First-principles data

Q: What does r2SCAN give for a neutral O vacancy ($\mathrm{V_{O}}$) in PaK$_2$SbO$_6$ (space group Fm-3m, cubic)?
A: The M$_{tot}$(with vacancy) − M$_{tot}$(pristine) is 0.00 μB.

Q: What does r2SCAN give for GaS (space group Pnnm, orthorhombic)?
A: The compression modulus is 38 GPa.
As measured, GaS (P63/mmc) has a bulk modulus of 37 GPa.

Q: What does r2SCAN give for Tc$_2$Lu (space group P6$_3$/mmc, hexagonal)?
A: The modulus of rigidity (G) is 25 GPa and the Young's modulus (Y) is 72 GPa.

Task: estimate the r2SCAN+rVV10 result for Pb2HfO6 (space group P21/c).
Answer: enthalpy of formation -1.95 eV per atom

Q: What does r2SCAN give for the ReMo$_5$CuCa$_{17}$O$_{36}$(001) surface (space group P1, triclinic)?
A: The surface energy σ is 1.01 J/m².

Q: What does r2SCAN give for a H interstitial defect ($\mathrm{H_{i}}$) in Ni$_2$GeSi$_3$ (space group P-4m2, tetragonal)?
A: The E$_{bind}$ (single H interstitial) is -1.51 eV, the relaxation volume of one H interstitial is 7.4 Å³ and the change in total magnetic moment of the cell on adding one H atom is 0.00 μB.

Task: estimate the r2SCAN+U result for Co$_{11}$CuO$_{11}$F (space group C2/m, monoclinic).
Answer: V/N 9.8 Å3/atom

Q: What does the study of a defect (r2SCAN+rVV10, against HSE06's band edges) give for a H interstitial defect ($\mathrm{H_{i}}$) in Be$_3$HgTe$_4$ (space group Pmn2$_1$, orthorhombic)?
A: The defect formation energy at mid-gap under the most favorable growth conditions is 1.97 eV.

Task: estimate the r2SCAN result for AuCu3-type Al$_3$U.
Answer: highest magnetic moment on any atom 2.31 μB, magnetization 0.00 T, Fermi-level spin polarization magnitude 0.00 % and lowest energy among non-FM spin configurations, referenced to FM -150 meV per magnetic atom

Q: What does r2SCAN+rVV10 give for CdMg$_4$S$_5$ (space group I-4, tetragonal)?
A: The density is 2.68 g/cc, the decomposition energy ΔE$_d$ (compound minus competing phases) is 44 meV per atom and the cohesive energy (E$_{coh}$) is 3.86 eV per atom.

Q: What does r2SCAN+rVV10 give for Ca$_2$SeS (space group R-3m, rhombohedral)?
A: The V/N is 24.4 Å3/atom.

Q: What does r2SCAN give for Ca7La16BeSn8O48 (space group P1)?
A: The density is 6.14 g/cc, the decomposition energy ΔE$_d$ (compound minus competing phases) is 48 meV per atom and the cohesive energy (E$_{coh}$) is 6.11 eV per atom.

Q: What does BEEF-vdW give for Mg2Mo3O8 (space group P63mc) (compare: mixture)?
A: The E$_f$ (BEEF-vdW) is -2.223 eV per atom, the Bayesian error estimate for the energy of formation (BEEF-vdW) is 0.275 eV per atom, the spread in the energy relative to the mixture of competing phases is 43 meV per atom and the fraction of the ensemble in which it is lower in energy than the mixture of competing phases is 100 %.

Task: estimate the r2SCAN result for the Al$_2$MgCaLi$_2$N$_4$(100) surface (space group P2$_1$, monoclinic).
Answer: surface energy σ 1.28 J/m²

Task: estimate the HSE06 result for Na3Ga3Te2O12 (space group P2).
Answer: calculated band gap 4.32 eV

Q: What does r2SCAN give for the Pd$_2$MgNa$_2$(001) surface (space group I4/mmm, tetragonal)?
A: The surface energy σ is 0.21 J/m².